Ni4CaGeP2 [P4/mmm] / DFT-r2SCAN (remark: metallic, and in good metals electrons carry most of the heat) / κel at 300 K from the Wiedemann–Franz relation 35 W/(m K) / bulk-to-shear modulus ratio 2.32 / longitudinal elastic wave velocity (vl) 5.95 km/s / shear wave velocity 3.11 km/s / Debye-averaged speed of sound 3.48 km/s / characteristic Debye temperature Θ 433 K / κL,min 1.2 W/(m K)
AuPt2La4 [I4_1/amd] / DFT-r2SCAN / enthalpy of formation -0.94 eV/atom
InMgF3 [Pm-3m] / DFT-r2SCAN / G-modulus 38.7 GPa / E-modulus 99.7 GPa / transverse contraction ratio 0.29 / density ρ 4.82 g/cm3 / bulk modulus (K) 78.3 GPa / universal anisotropic index 0.06
BeNa2RbF6 [C2/c] / DFT-r2SCAN / electron density-of-states effective mass 21 m0 / electron effective density of states (Nc) at 300 K 2.5e+21 cm^-3 / ΔE to next CB (same spin) 0.00 eV / mh* (DOS) 25 m0 / effective density of states for holes at T = 300 K 3.2e+21 cm^-3 / ΔE to next VB (same spin) 0.00 eV
Ba4As2ICl [P2/m] / r2SCAN+rVV10 shifted to the HSE06 gap / theoretical offset of the absorption onset above the band gap 0.10 eV / absorption threshold for vertical transitions at α = 10 μm⁻¹ 2.44 eV / α_dir(589 nm) 7.0 per μm / η_max of an ideal 0.5 μm thick solar cell (direct transitions only) 26.6 %
TiPd9Sb2 [P4/mmm] / DFT-r2SCAN / worst-axis ρ0λ 28.2 ×10⁻¹⁶ Ω m²
InAgY [P-62m] / DFT-r2SCAN / plasma energy 3.44 eV / r.m.s. Fermi speed 5.34 ×10⁵ m/s / resistivity–mean free path product (ρλ) 23.3 ×10⁻¹⁶ Ω m² / smallest principal plasma frequency 2.11 eV / Drude plasma energy (maximum over directions) 5.15 eV / ρλ product along the best axis 11.1 ×10⁻¹⁶ Ω m²
AuCu2Pt8 [C2/m] / DFT-r2SCAN / real part of the relative permittivity at 633 nm -21 / imaginary part of the relative permittivity at 633 nm 25
NpPu4O10 [I4/m] / DFT-HSE06 / theoretical energy band gap 2.26 eV
Ti3V3Pt2 [R32] / DFT-r2SCAN / electron occupation of the 3d subshell per titanium atom 3.0 / titanium 3d band centre (filled states only, Fermi level at zero) -1.70 eV / electron occupation of the 3d subshell per vanadium atom 3.9 / vanadium 3d band centre (filled states only, Fermi level at zero) -1.47 eV / electron occupation of the 5d subshell per platinum atom 8.8 / platinum 5d band centre (filled states only, Fermi level at zero) -4.44 eV
Y3Mg3RhCu2 [P-62m] / DFT-r2SCAN / plasma energy 3.35 eV / r.m.s. Fermi speed 3.12 ×10⁵ m/s / resistivity–mean free path product (ρλ) 15.2 ×10⁻¹⁶ Ω m² / smallest principal plasma frequency 2.67 eV / Drude plasma energy (maximum over directions) 4.41 eV / ρλ product along the best axis 9.57 ×10⁻¹⁶ Ω m²
SnZnAsP [I2_12_12_1] / DFT-r2SCAN / Vzz(As) -16.8 ×10²¹ V/m² / η of the EFG at As 0.59 / As quadrupolar coupling constant CQ (absolute value) 126 MHz / highest nuclear quadrupole resonance frequency of arsenic 66.6 MHz / Vzz(P) -6.50 ×10²¹ V/m² / η of the EFG at P 0.65
colquiriite-type CrCaLiF6 / r2SCAN + SOC / orbital moment of Cr for c-axis magnetisation -0.026 μ_B / μ_orb of Cr (spins ∥ [1 −1 0]) -0.026 μ_B
CrYTeO6 [P-31c] / DFT-HSE06 / highest Cr on-site moment magnitude within atom-centered spheres 2.45 μ_B
CsRbK2OBr2 [I4mm] / r2SCAN+rVV10 / volume 33.4 Å^3/atom
Mg3Te2O6Cl2 [C2/m] / r2SCAN+rVV10 / hole mass along an axis tilted 8° from [101] 1.3 m0 / b-axis hole effective mass 8.3 m0 / hole mass along an axis tilted 4° from [10−1] 11 m0
IrSrSb [Pnma] / DFT-r2SCAN / theoretical band gap including spin-orbit coupling 0.00 eV
W3Nb4 [Cm] / DFT-r2SCAN / width of the photon-energy range with hyperbolic dispersion 0.00 eV / avg. Im ε_inter for λ from 800 to 2500 nm 37
Fe2Pr2O3Se2 [I4/mmm] / DFT-r2SCAN / me* 30.00 m0
Cu2WTe4 [P-42m] / r2SCAN+rVV10 shifted to the HSE06 gap / theoretical offset of the absorption onset above the band gap 0.72 eV / absorption threshold for vertical transitions at α = 10 μm⁻¹ 2.03 eV / α_dir(589 nm) 15 per μm / η_max of an ideal 0.5 μm thick solar cell (direct transitions only) 13.9 %
Sn2CuPdBa [I-4m2] / DFT-r2SCAN / electron occupation of the 5p subshell per barium atom 6.0 / barium 5p band centre (filled states only, Fermi level at zero) -13.48 eV / electron occupation of the 4d subshell per palladium atom 9.4 / palladium 4d band centre (filled states only, Fermi level at zero) -3.04 eV / electron occupation of the 3d subshell per copper atom 9.8 / copper 3d band centre (filled states only, Fermi level at zero) -2.93 eV
Sn2GaMg2 [Cmc2_1] / DFT-r2SCAN / CIE L* 92 / redness (a*) 0.00 / b* 0.00 / C*ab 0.00
Rh4MnY2Ge3 [P-4m2] / DFT-r2SCAN / ⟨q_Bader⟩(Y) 1.80 e / ⟨q_Bader⟩(Mn) 0.64 e / ⟨q_Bader⟩(Rh) -1.01 e / ⟨q_Bader⟩(Ge) -0.07 e
CuSrBr3 [Pna2_1] / r2SCAN+rVV10 / ⟨q_Bader⟩(Sr) 1.60 e / ⟨q_Bader⟩(Cu) 0.49 e / ⟨q_Bader⟩(Br) -0.70 e